Calculated properties

- α-cristobalite SiO2(101) with a single-silanol density of 4.9 nm⁻², reaction O-Ti(OEt)3* + H2O → O-Ti(OH)(OEt)2* + EtOH (co-reactant's ligand exchange; following O-H* + Ti(OEt)4 → O-Ti(OEt)3* + EtOH; the grafted Ti is bonded to one O of the surface), in-plane supercell area of 1.63 nm²: r2SCAN+rVV10 (remark: charges from the smooth valence density) Bader charge of the reacting Ti atom at the transition state 2.29 e